First-principles data

TPSS predicts that InPd2Ti in P4/mmm, No. 123 has an E_form of -0.6 eV/atom.
DFT-PBEsol gives F4MgNaTl in I4mm, No. 107 an E_form of -2.7 eV/atom.
SOGGA predicts that ordered Ta0.5Nb0.5As0.5P0.5 in Pc, No. 7 (ε_biax = +1.5% in the (010) plane) has a computed band gap of 0.0 eV.
rVV10 predicts that In2Pb2STe4 in R3m, No. 160 has a single-crystal elastic constant C33 of 46.00 GPa, a single-crystal elastic constant C44 of 9.37 GPa and a Hill-averaged Poisson ratio of 0.355.
DFT-HSE06 predicts that HgRu2V in Fm-3m, No. 225 (at 10 gigapascals) has a density of states N(E) averaged over approximately EF ± 0.2 eV of 0.943 states/eV per atom and a mean Fermi speed of 3.113 10⁵ m/s.
DFT-r2SCAN predicts that AlNi in P63/mmc, No. 194 has a lowest optical phonon frequency at Γ (imaginary shown as negative) of 217.7 1/cm.
SevenNet-0+D3(BJ) (machine-learned potential) gives GeMg2S4 in Fd-3m, No. 227 a lowest optical phonon frequency at Γ (imaginary shown as negative) of 97.53 1/cm.
CHGNet 0.3.0+D3(BJ) (machine-learned potential) gives Sr2CoZnO2Se2 in P3m1 (remark: not the ground state) a G_Hill of 16.80 GPa, an isotropic Young's modulus in the Voigt–Reuss–Hill (VRH) scheme of 45.83 GPa, a single-crystal elastic constant C11 of 77.74 GPa, a single-crystal elastic constant C12 of 48.42 GPa, a single-crystal elastic constant C13 of 47.37 GPa and a single-crystal elastic constant C33 of 65.15 GPa.